DFT results

[MACE-MPA-0 (machine-learned potential)] hexagonal Ga2FeHf6 (P-62m, #189), point defect Ga_Hf^0 (13-fold site), 27-atom supercell, referenced to the pure elements: ΔE_f = 0.61 eV